{"formula": "N DB with two Si back bonds near the Si3N4/Al0.25Ga0.75N interfaces on the polar faces", "case": "3.3 Å into the amorphous Si3N4 from interface 1, the metal face, (0001), of Al0.25Ga0.75N against Si3N4", "xc": "HISS", "remark": "one site in one model; the defect moves or rebonds away from this site; the same calculation in HSE06 missed its lab check", "transition level above valence band of Al0.25Ga0.75N (0/-1) [eV]": 1.28}
{"formula": "amorphous InGaO_x (In/Ga = 3/1)", "case": "In atom (bonded to 6 O; 3.62 Å from the defect) at an O vacancy holding one H (charge +1; as H on metal; the missing O was bonded to 3 In and 1 Ga; nearest metals Ga at 1.8 Å, In at 2.3 Å, In at 2.4 Å, In at 2.8 Å and In at 3.7 Å)", "xc": "HSE06 on r²SCAN geometries", "remark": "such values missed their lab check, which had only other elements; a learned potential made the glass", "quadrupole coupling C_Q of ¹¹⁵In [MHz]": 312}
{"formula": "zircon (ZrSiO4)", "case": "Cu interstitial defect", "xc": "HSE06 hybrid DFT", "remark": "this charge state isn't settled", "distance from the Cu atom to its nearest neighbour, O (charge -2) [Å]": 2.06}
{"formula": "gas-phase reaction SeMe2 + NH3 → SeMe(NH2) + CH4", "xc": "ωB97M(2)//PBE0-D3(BJ)", "remark": "not checked against measurements", "reaction enthalpy at 298 K [kJ/mol]": 29.4}
{"formula": "a-Si3N4 with 4.3 NH2/nm² and 4.3 NH/nm²", "case": "reaction C3H7Cl2Si* + H2 → C3H8Cl2Si + H* at a full inhibitor layer of trichloro(propyl)silane (bound by Si(nPr)Cl3 + H* → SiC3H7Cl2* + HCl; 2.6 per nm²), 1.16 nm² surface unit cell, gas-phase pressure of 10 Pa", "xc": "transition-state theory on optB88-vdW//r²SCAN+rVV10", "remark": "r2SCAN+rVV10 missed its lab check on layers' densities and losses; its edge-sharing tetrahedra may be unusually reactive; one patch of a glass that a learned potential made; the slab has a lower form", "log10 of the rate constant of desorption of the gaseous product in s⁻¹ (250 °C)": 11.1}
{"formula": "am-In2O3", "case": "hydroxyl's H at an O vacancy holding two H (charge +2)", "xc": "HSE06 on r²SCAN geometries", "remark": "such values missed their lab check, which had only other elements; a learned potential made the glass", "size of the quadrupole coupling C_Q of ²H (mean over 4 sites) [MHz]": 0.275, "size of the quadrupole coupling C_Q of ²H (lowest of 4 sites) [MHz]": 0.259, "size of the quadrupole coupling C_Q of ²H (highest of 4 sites) [MHz]": 0.289, "scatter (1σ) of the size of the quadrupole coupling C_Q of ²H (over 4 sites) [MHz]": 0.015}
{"formula": "reaction Ti(N(CH3)2)3* → Ti(N(CH3)2)2* + N(CH3)2* on Al-terminated γ-TiAl(110)", "xc": "rev-vdW-DF2", "remark": "this method puts whole depositions too far uphill", "reaction energy (each species adsorbed separately) [eV]": 0.00}
{"formula": "tantalum (Ta)", "sg": "#229", "case": "unsupported (100) film with a thickness of 0.5 nm, made, 3-atomic-layer film with current flowing along [001] at 300 K", "xc": "RPBE on rescaled r²SCAN geometries", "remark": "not checked against measurements", "ballistic conductance per width (Fermi level shifted by -0.2 eV) [G₀/nm]": 8.39, "ballistic conductance per width (Fermi level shifted by -0.1 eV) [G₀/nm]": 7.92, "ballistic conductance per width (Fermi level shifted by +0.1 eV) [G₀/nm]": 5.58, "ballistic conductance per width (Fermi level shifted by +0.2 eV) [G₀/nm]": 3.95}
{"formula": "the reaction CH* → C* + H* on Al/Sc-terminated Al3Sc(111)", "xc": "RPBE//rev-vdW-DF2", "remark": "not checked against measurements; an adsorbed atom has sunk below the surface", "reaction energy (each species adsorbed separately) [eV]": -0.20}
{"formula": "reaction 3/2 Mo(s) + MoOCl4(g) → 2 MoCl2(s) + 1/2 MoO2(s)", "xc": "r²SCAN+rVV10//rev-vdW-DF2", "remark": "this method missed its lab check, putting depositions too far uphill", "electronic reaction energy [eV]": -3.42, "reaction free energy with each gas at 1 bar (200 °C) [eV]": -2.24, "reaction free energy with each gas at 1 bar (300 °C) [eV]": -2.01, "reaction free energy with each gas at 1 bar (400 °C) [eV]": -1.78}
{"formula": "bare (100) face of TiN vs. amorphous SiO2 with 4.1 OH per nm²", "case": "initial uptake of (benzene)(1,3-cyclohexadiene)ruthenium after the inhibitor aniline (100 Pa; a layer with a one-molecule gap in each cell wherever it stays), p_precursor = 10 Pa", "xc": "transition-state theory on rev-vdW-DF2//r²SCAN+rVV10 (no better than guessing on published processes)", "remark": "this method missed its lab check on sticking probabilities; first steps on ideal surfaces, not a film's selectivity; one patch of a glass that a learned potential made; the limits are for a further step that takes 1 s or no time; the slab has a lower form; this approach missed its lab check on selectivity; uptake on SiO2 may be too low; uptake on TiN(100) is rough", "lower limit of log10 of the uptake rate on TiN(100) over that on SiO2 (150 °C)": -26.5, "lower limit of log10 of the uptake rate on TiN(100) over that on SiO2 (250 °C)": -21.3, "lower limit of log10 of the uptake rate on TiN(100) over that on SiO2 (350 °C)": -17.8, "upper limit of log10 of the uptake rate on TiN(100) over that on SiO2 (150 °C)": -23.1, "upper limit of log10 of the uptake rate on TiN(100) over that on SiO2 (250 °C)": -16.0, "upper limit of log10 of the uptake rate on TiN(100) over that on SiO2 (350 °C)": -11.1}
{"formula": "delta-Ni3Sb", "case": "(001)-oriented top face, current direction [100], single-crystalline, specularity p = 0, a axis shorter than b", "xc": "r²SCAN + a Boltzmann size-effect model", "remark": "not checked against measurements; its bulk resistivity comes from a calculation that missed its lab check", "square-wire resistivity at 295 K (5 nm wide) [μΩ cm]": 20.2, "square-wire resistivity at 295 K (10 nm wide) [μΩ cm]": 14.4, "square-wire resistivity at 295 K (20 nm wide) [μΩ cm]": 11.5}
{"formula": "non-crystalline In–Ga–Zn oxide with [In]:[Ga]:[Zn] = 5:1:3", "case": "In atom (neighbours O at 2.00, 2.15, 2.19, 2.20 and 2.26 Å; nearest metal Zn at 2.92 Å; 2.2 Å from the defect) at an O vacancy (charge +1; the missing O was bonded to 3 In and 1 Zn; nearest metals Zn at 1.8 Å, In at 2.2 Å, In at 2.3 Å, In at 2.5 Å and In at 3.6 Å)", "xc": "r2SCAN meta-GGA", "remark": "a learned potential made the glass; it may ionize in a larger cell; this form is never the stable one in HSE06", "net s spin on the atom (in its PAW sphere) [electrons]": 0.020, "net p spin on the atom (in its PAW sphere) [electrons]": 0.024, "net d spin on the atom (in its PAW sphere) [electrons]": 0.012}
{"formula": "amorphous InGaZnO4 (cooled at 3 K/ps)", "case": "O atom (of a hydroxyl; neighbours Zn at 2.13 Å (which has 5 O), In at 2.21 Å (5 O), In at 2.49 Å (6 O); H at 0.970 Å; 0.97 Å from the defect) at interstitial H (charge +1; as a hydroxyl; nearest metals Zn at 2.4 Å, Zn at 2.5 Å, In at 2.6 Å, In at 2.8 Å and Ga at 3.3 Å)", "xc": "r2SCAN meta-GGA", "remark": "not checked against measurements; a learned potential made the glass; without the cell's charged background, about 0.2 eV higher per unit of positive charge; with the core hole its sign may differ", "initial-state O 1s binding-energy shift (relative to its element's mean in the defect-free film) [eV]": 1.04, "initial-state O 1s binding-energy shift (relative to the same atom without the defect) [eV]": 1.46}
{"formula": "Ni(CH2CHCH2)2* → Ni(CH2CHCH2)(CH2CCH2)* + H* on the Si-terminated NiSi2(111) surface", "xc": "RPBE//rev-vdW-DF2", "remark": "this method puts whole depositions too far uphill", "reaction energy (each species adsorbed separately) [eV]": 0.28}
{"formula": "complex of W_Mo and a nearby H adatom in unsupported monolayer 2H-MoS2", "xc": "HSE06 hybrid DFT", "remark": "a lower bound, as the guest's own compounds aren't counted; not checked against measurements", "formation energy when neutral (Mo-rich, with W from bcc W and H from H2 gas) [eV]": 1.76, "formation energy when neutral (S-rich, with W from bcc W and H from H2 gas) [eV]": -1.16}
{"formula": "gaseous CaBr⁻", "case": "anion of: calcium monobromide", "xc": "ωB97M-V//ωB97X-D3(BJ)", "ground-state spin multiplicity": 1}
{"formula": "non-crystalline In–Ga–Zn oxide with [In]:[Ga]:[Zn] = 1:1:2", "case": "O atom (bonded to 2 In and 2 Zn at 1.91 to 2.27 Å), quenched structure 2, no defects", "xc": "r2SCAN meta-GGA", "remark": "such values missed their lab check; a learned potential made the glass", "quadrupole coupling C_Q of ¹⁷O [MHz]": 2.21, "field-gradient asymmetry η": 0.77}
{"formula": "m-zirconium dioxide", "case": "substitutional S impurity at the O site, oxygen site having 3 zirconium neighbours, mean distance 2.09 Å, excess of spin-up over spin-down worth 1 μB at charge +5 and 0 μB at charge +4, charge +4 relaxed to a metastable form", "xc": "r2SCAN meta-GGA", "remark": "it has rearranged away from the named sites; one charge is never the lowest (negative U); an unsure charge correction; one charge would lose its carrier to a band; the host also self-traps holes; from an extrapolated curve; such barriers missed their lab check, and real ones can be far lower", "Marcus capture barrier (hole capture at charge +4) [eV]": 0.28}
{"formula": "O_i in a-In-Ga-Zn-O (In:Ga:Zn = 2:1:1)", "case": "charge -1, with O bonded to Zn at 1.89 Å, Ga at 1.99 Å, In at 2.22 Å", "xc": "r2SCAN meta-GGA", "remark": "a learned potential made the glass", "Bader charge of that O [e]": -0.99}
{"formula": "TiO2 (anatase)", "case": "film orientation: (101), biaxial strain: -2%, SG: C2/m, axes: ideal anatase cell, T: 0 K, single domain, constant strain", "xc": "DFT-LDA", "remark": "the same calculation in r2SCAN+rVV10 missed its lab check", "mean static permittivity": 41.3, "static permittivity normal to the film": 58.6, "static permittivity along a": 58.8, "static permittivity along b": 39.5, "static permittivity along c": 25.6}
{"formula": "gas-phase reaction Al(C2H5)2Cl → Al(C2H5) + CH3CH2Cl", "xc": "optB88-vdW//PBE0-D3(BJ)", "remark": "not checked against measurements", "reaction enthalpy at 298 K [kJ/mol]": 308.8}
{"formula": "α-germanium telluride", "case": "substitutional Ga impurity at the Ge site", "xc": "HSE06 hybrid DFT", "remark": "this method missed its lab check", "highest stable charge [e]": 0.00, "lowest stable charge [e]": -1}
{"formula": "non-crystalline In–Ga–Zn oxide with [In]:[Ga]:[Zn] = 2:2:1", "case": "In atom (with a share of the trapped electrons; neighbours O at 2.22, 2.23 and 2.26 Å; nearest metal Ga at 2.85 Å; 4.18 Å from the defect) at interstitial H (charge -1; as a hydroxyl; nearest metals Ga at 2.5 Å, In at 2.7 Å, Ga at 3.2 Å, In at 3.2 Å and Ga at 3.5 Å)", "xc": "HSE06 on r²SCAN geometries", "remark": "such values missed their lab check, which had only other elements; a learned potential made the glass; it may ionize in a larger cell; metals trap two of the electrons, and in HSE06 such forms are almost never as stable as charge +1; includes a lasting rearrangement of the glass", "quadrupole coupling C_Q of ¹¹⁵In [MHz]": -304, "field-gradient asymmetry η": 0.13}
{"formula": "palladium–thallium neutral-atom pair in isolation", "case": "lowest-energy electronic solution found, interaction potential in units of the bare nucleus–nucleus Coulomb energy", "xc": "scalar-relativistic r²SCAN", "remark": "not checked against measurements", "screening function (0.4 Å apart)": 0.0617, "screening function (0.45 Å apart)": 0.0485, "screening function (0.5 Å apart)": 0.0388, "screening function (0.6 Å apart)": 0.0259, "screening function (0.7 Å apart)": 0.0174, "screening function (0.8 Å apart)": 0.0118}
{"formula": "rearranged form of α-cristobalite SiO2(101) with NH2, after replacing 1.2 NH2 per nm² by Cl", "case": "reaction NH2(surface) + HCl(g) → Cl(surface) + NH3(g), cell area 1.63 nm²", "xc": "RPBE//r²SCAN+rVV10", "remark": "not checked against measurements; the surface is metastable, as it has a lower form", "mean reaction energy (from zero up to this coverage) [eV]": -0.41, "mean reaction energy (from 0.6 per nm² up to this coverage) [eV]": -0.50}
{"formula": "isolated neutral O–O diatomic system", "case": "unrestricted formalism, lowest electronic state obtained", "xc": "scalar-relativistic r²SCAN", "expectation value of S² (0.8 Å apart)": 2.00, "expectation value of S² (0.9 Å apart)": 2.01, "expectation value of S² (1 Å apart)": 2.01, "expectation value of S² (1.1 Å apart)": 2.01}
{"formula": "gas-phase reaction As(vinyl)3 → AsH(vinyl)2 + C2H2", "xc": "CCSD(T)//PBE0-D3(BJ)", "remark": "not checked against measurements", "activation enthalpy at 298 K (one step) [kJ/mol]": 346.2}
{"formula": "Ru (hcp) sigma-7 (21-30)[0001] symmetric tilt boundary containing Nb", "case": "areal solute density 1/0.61 nm⁻²", "xc": "RPBE", "remark": "only its sign in r2SCAN was checked against measurements; the host has moments that may be an artifact", "Rice-Wang change in the work of separation per solute atom (negative if embrittling) (solute at its most stable site on either fracture surface) [eV]": 0.31}
{"formula": "reaction Hf(Cp)* → Hf(cyclo[CCHCHCHCH])* + H* on Si-terminated HfSi(210) (axes b < c < a)", "xc": "RPBE//rev-vdW-DF2", "activation barrier from the adsorbed reactant [eV]": 1.07}
{"formula": "gaseous Mo(NtBu)Cl2⁺", "case": "cation of: (tert-butylimido)dichloromolybdenum", "xc": "ωB97M-V//ωB97X-D3(BJ)", "ground-state spin multiplicity": 2}
{"formula": "amorphous In-Ga-Zn oxide (In:Ga:Zn = 3:1:2)", "case": "O atom (neighbours Zn at 1.93 Å (which has 5 O), In at 2.10 Å (6 O), In at 2.16 Å (5 O), In at 2.21 Å (5 O)), defect-free, quenched sample 3, 1 eV broadening, energy scale calibrated to ZnO's measured peak", "xc": "r²SCAN with half a core hole", "remark": "not checked against measurements; a learned potential made the glass", "peak cross-section of the O K-edge absorption (1st of 4 peaks) [Mb]": 0.90, "peak cross-section of the O K-edge absorption (2nd of 4 peaks) [Mb]": 0.92, "peak cross-section of the O K-edge absorption (3rd of 4 peaks) [Mb]": 0.61, "peak cross-section of the O K-edge absorption (4th of 4 peaks) [Mb]": 0.45}